With r2SCAN meta-GGA, we obtain for ZrAg3 (I4/mmm) an average energy of a set of vacancies of 0.98 eV.

With r2SCAN meta-GGA, we obtain for CaMg3O4 (R-3m, No. 166) a ΔE_f of -2.96 eV/atom.

With r²SCAN for the defects, against the other code's G0W0 band edges, we obtain for ordered AcGa0.5Al0.5O3 (Fm-3m, No. 225) a p-type pinning level above the G0W0 valence band edge of 1.55 eV and an n-type doping limit below the G0W0 CBM of 1.35 eV.

Calculations on Co3NiSi8 (Pm-3m, No. 221) with r2SCAN meta-GGA yield a magnetic moment of 0.00 μB per atom.

With r²SCAN+rVV10, we obtain for RbNi6In4 (P-3m1, No. 164) (remark: the magnetic order is undecided) a largest local moment of 0.33 μ_B, a magnetisation μ_0M of 0.10 T, a spin polarization ratio at the Fermi energy (absolute value) of 22 % and an energy of the lowest non-ferromagnetic order relative to the ferromagnetic state of 0.0 meV per magnetic atom.

Calculations on ThB2O5 (P3121) with r2SCAN meta-GGA yield a magnetic moment of 0.00 μB per atom.

With r2SCAN meta-GGA, we obtain for ThSn2GeO8 (I-42m, No. 121) a crystallographic density D_x of 7.56 g cm⁻³ and a cohesive energy per atom of 5.56 eV/atom.

Calculations on a (013)-oriented surface of TiCuSi (Pnma, No. 62) with r2SCAN meta-GGA yield a specific surface energy of 2.07 J/m^2.

With r²SCAN+rVV10, we obtain for Sr3Po2Br2 (R-3m) an elastic shear modulus of 15 GPa and a Young's modulus of 38 GPa.

With r2SCAN meta-GGA, we obtain for a (103)-oriented surface of Ba3Zr2O6 (I4/mmm, No. 139) a vacuum work function of 2.17 eV.

With r2SCAN meta-GGA, we obtain for Ag in an interstitial position in In11(CN2)3N9 (P31m, No. 157) (remark: may include the filling of a band) an Ag binding energy (one added atom) of -0.27 eV.

With r2SCAN meta-GGA, we obtain for Ir5Cd2SiB2 (P4/mbm, No. 127) a compression modulus of 261 GPa.

Calculations on CaMnSi (P4/nmm, No. 129) with r2SCAN meta-GGA yield an elastic shear modulus of 46 GPa and a Young's modulus of 108 GPa.

With r2SCAN meta-GGA, we obtain for a (210)-oriented surface of Ni3V2O8 (P4332, No. 212) a specific surface energy of 1.18 J/m^2.

With r²SCAN+rVV10, we obtain for Rb4LiSc2CuP4 (Pmm2) a crystallographic density D_x of 2.78 g cm⁻³, a ΔE vs. competing phases of 298 meV/atom and a cohesive energy per atom of 3.23 eV/atom.

Calculations on Ca2WTeO8 (Pnc2, No. 30) with DD-RSH-CAM with spin-orbit coupling yield a calculated E_g of 6.29 eV.